r2SCAN meta-GGA predicts that rhombohedral NaYS₂ (sodium yttrium sulfide) (space group R3̄m, No. 166) has an ion-clamped dielectric constant of 4.74, an ε_ionic of 7.49, a n of 2.18, a birefringence δ of 0.256, a reflectance in the transparent region below the gap of 0.137 and an electronic polarisability of 12.0 Å³ per formula unit.